First-principles data

Calculations on solid Fe(C12H20P)2 (C12H20P has SMILES CCc1[p-]c(CC)c(CC)c1CC) (molecular crystal, space group C2/c, 4 formula units per primitive cell) with rev-vdW-DF2 yield a mean Fe-P bond length of 2.286 angstrom, a mean Fe-C bond length of 2.073 angstrom, a shortest nonbonded H...H distance between molecules of 2.22 angstrom, a shortest intermolecular phosphorus–hydrogen contact distance of 2.93 angstrom and a shortest intermolecular carbon–hydrogen contact distance of 2.85 angstrom.